Simulation summary

Task: estimate the r²SCAN result for Y2V2O7 (space group Fd-3m) (bands: r2scan).
Answer: width W of the frontier d bands 1.32 eV, strongest hopping in the frontier d bands 0.194 eV and spread of the frontier d orbitals' levels 0.29 eV